[r2SCAN+rVV10] GeSe in non-crystalline form, one He atom, at one cell's bottleneck, in a ring of 11 Ge and 5 Se atoms, centred 2.15 Å from the nearest atom of the undisturbed glass, closest contact He to Se 2.54 Å (remark: a learned potential made the glass): length of the jump through the saddle point = 4.6 Å, maximum net displacement of a glass atom in the jump over the barrier = 0.3 Å, activation energy for that single hop out of the shallower well (coarser computational settings) = 0.34 eV, single-jump Ea from the more stable side (coarser settings) = 0.58 eV
[r2SCAN+rVV10] ZrSiO4 in non-crystalline form, one H2 molecule, at one cell's bottleneck, in a ring of 5 Zr, 4 Si and 9 O atoms, centred 2.04 Å from the nearest atom of the undisturbed glass, closest contact H to O 2.17 Å (remark: a learned potential made the glass): length of the jump through the saddle point = 5.0 Å, maximum net displacement of a glass atom in the jump over the barrier = 0.1 Å, activation energy for that single hop out of the shallower well (coarser computational settings) = 0.66 eV, single-jump Ea from the more stable side (coarser settings) = 0.76 eV
[r2SCAN+rVV10] bond-switching model of amorphous SiO2 at normal density, one HCl molecule, at one cell's bottleneck, in a ring of 7 Si and 7 O atoms, centred 2.36 Å from the nearest atom of the undisturbed glass, closest contact H to O 1.47 Å (remark: the glass is a bond-switching model): length of the jump through the saddle point = 5.0 Å, maximum net displacement of a glass atom in the jump over the barrier = 0.2 Å, activation energy for that single hop out of the shallower well (coarser computational settings) = 1.04 eV, single-jump Ea from the more stable side (coarser settings) = 1.36 eV
[r2SCAN+rVV10] InGaZnO4 in non-crystalline form, one Kr atom, at one cell's bottleneck, in a ring of 3 Ga, 2 In, 1 Zn and 6 O atoms, centred 0.95 Å from the nearest atom of the undisturbed glass, closest contact Kr to Zn 2.45 Å (remark: a learned potential made the glass; bonds of the glass change; one of the path's saddles is unconfirmed, so the barrier may be too low; a lower path may be missing): length of the jump through the saddle point = 4.2 Å, maximum net displacement of a glass atom in the jump over the barrier = 1.5 Å, activation energy for that single hop out of the shallower well (coarser computational settings) = 0.31 eV, single-jump Ea from the more stable side (coarser settings) = 2.42 eV
[r2SCAN+rVV10] MgSiO3 in non-crystalline form, one Ne atom, at one cell's bottleneck, in a ring of 3 Mg, 3 Si and 6 O atoms, centred 1.63 Å from the nearest atom of the undisturbed glass, closest contact Ne to O 2.33 Å (remark: a learned potential made the glass; bonds of the glass change): length of the jump through the saddle point = 2.4 Å, maximum net displacement of a glass atom in the jump over the barrier = 0.2 Å, activation energy for that single hop out of the shallower well (coarser computational settings) = 0.18 eV, single-jump Ea from the more stable side (coarser settings) = 0.31 eV
[r2SCAN+rVV10] hydrogenated silicon-rich silicon nitride (SRN, a-SiN:H, H atomic fraction 13%) represented by Si52N56H16, one He atom, at one cell's bottleneck, in a ring of 6 Si and 6 N atoms, centred 1.89 Å from the nearest atom of the undisturbed glass, closest contact He to N 2.14 Å (remark: the glass is a bond-switching model): length of the jump through the saddle point = 6.2 Å, maximum net displacement of a glass atom in the jump over the barrier = 0.3 Å, activation energy for that single hop out of the shallower well (coarser computational settings) = 0.97 eV, single-jump Ea from the more stable side (coarser settings) = 1.22 eV
[r2SCAN+rVV10] TiSi2O6 in non-crystalline form, one HCl molecule, at one cell's bottleneck, in a ring of 2 Ti, 4 Si and 6 O atoms, centred 1.8 Å from the nearest atom of the undisturbed glass, closest contact H to O 2.14 Å (remark: a learned potential made the glass; for the intact gas, which may also react with the glass): length of the jump through the saddle point = 6.7 Å, maximum net displacement of a glass atom in the jump over the barrier = 0.5 Å, activation energy for that single hop out of the shallower well (coarser computational settings) = 0.79 eV, single-jump Ea from the more stable side (coarser settings) = 1.78 eV
[r2SCAN+rVV10] Sc2O3 in non-crystalline form, one triplet O2 molecule, at one cell's bottleneck, in a ring of 4 Sc and 4 O atoms, centred 1.84 Å from the nearest atom of the undisturbed glass, closest contact O to O 2.08 Å (remark: a learned potential made the glass; bonds of the glass change; the search can miss sites where the gas takes an electron or reacts; for the intact gas, which may also react with the glass; the gas is partly an ion, which semilocal DFT favours; some of the gas's spin passes to the glass; a lower path may be missing): length of the jump through the saddle point = 2.9 Å, maximum net displacement of a glass atom in the jump over the barrier = 0.7 Å, activation energy for that single hop out of the shallower well (coarser computational settings) = 0.11 eV, single-jump Ea from the more stable side (coarser settings) = 2.14 eV
[r2SCAN+rVV10] amorphous Si28B24N54C8H10 cell representing SiBCN with 8 at.% H, one Xe atom, at one cell's bottleneck, in a ring of 5 Si, 4 B, 1 C and 8 N atoms, centred 1.65 Å from the nearest atom of the undisturbed glass, closest contact Xe to H 2.00 Å (remark: the glass is a bond-switching model): length of the jump through the saddle point = 3.7 Å, maximum net displacement of a glass atom in the jump over the barrier = 1.4 Å, activation energy for that single hop out of the shallower well (coarser computational settings) = 0.38 eV, single-jump Ea from the more stable side (coarser settings) = 2.18 eV
[r2SCAN+rVV10] La2Si2O7 in non-crystalline form, one Ne atom, at one cell's bottleneck, in a ring of 3 La, 1 Si and 4 O atoms, centred 1.3 Å from the nearest atom of the undisturbed glass, closest contact Ne to O 2.42 Å (remark: a learned potential made the glass; bonds of the glass change): length of the jump through the saddle point = 5.5 Å, maximum net displacement of a glass atom in the jump over the barrier = 0.2 Å, activation energy for that single hop out of the shallower well (coarser computational settings) = 0.83 eV, single-jump Ea from the more stable side (coarser settings) = 1.57 eV